Simulation summary

[DFT (PBE)] MnV2O6 (manganese metavanadate) [I4/mmm]: net moment = 0.0 μB per atom
[rev-vdW-DF2] LuOCl (lutetium oxychloride) [R-3m]: net moment = 0.0 μB per atom
[r2SCANh] Na3AlAs2 [Ibam]: net moment = 0.0 μB per atom
[r2SCAN+rVV10] BaNiN [Cmcm]: net moment = 0.0 μB per atom
[DFT (PBE)] LaY2In3 [P-3m1]: net moment = 0.0 μB per atom
[hybrid DFT (HSE06)] La6Mn4P4O7 [P-4m2]: net moment = 0.0 μB per atom
[DFT (r2SCAN)] MnCoIrSb [F-43m]: net moment = 1.5 μB per atom
[DFT (PBE)] Li3CaMnN3 [R-3]: net moment = 0.0 μB per atom
[DFT (PBE)] Ag3O4 (silver(II,III) oxide) [Pm-3n]: net moment = 0.0 μB per atom
[DFT (r2SCAN)] VMoC2 [P6_3/mmc]: net moment = 0.0 μB per atom
[DFT (PBE)] CoSbS (cobalt antimony sulfide) [P2_13]: net moment = 0.0 μB per atom
[HSE06+D3] ordered Cd0.5Zn0.5Cl2 [P2/c]: net moment = 0.0 μB per atom